First-principles data

At the r²SCAN+D3(BJ) level, LiGaSSe (Cm) (remark: doubtful: it includes the strain energy of another functional's geometry) shows a formation energy of -1.02 eV/atom. According to HSE, ordered In0.5Al0.25Ga0.25Te0.25Se0.75 (Cm) has an energy of mixing from In2AlGaSe4 and In2AlGaTe4 in the Cm structure of 8.737 meV/atom. At the vdW-DF2 level, Rb2AuF (R-3m) shows a formation energy of -1.80 eV/atom. At the B3LYP level, ordered Mg0.5Cd0.5S (P-4m2) (-2.4% (001) biaxial strain) shows a computed band gap of 3.44 eV. At the AFQMC level, ordered Mg0.5Cd0.5HOCl (P3m1) shows a cohesive energy of 3.605 eV/atom. According to r²SCAN, SrCd2Ge2 (I4/mmm) has a formation energy of -0.36 eV/atom. According to r²SCAN, Cu3Zn (P4/mmm) has a resistivity from phonons at 300 K (in the basal plane) of 2.998 μΩ cm, a resistivity from phonons at 300 K (along c) of 2.998 μΩ cm, an electron-phonon coupling constant λ of 0.199 and an electrons' mean free path at 300 K of 25.27 nm. At the MACE-MPA-0 (machine-learned potential) level, Mg2Zr2Cd (I4/mmm) shows a formation energy of -0.04 eV/atom.